Computed values

| Compound | Space group | Case | Functional | Density of states within about 0.4 eV of the Fermi level [states/eV per atom] |
|---|---|---|---|---|
| MoSi3C4 | P3m1 | neutral C interstitial, 32-atom cell | LDA | 0.243 |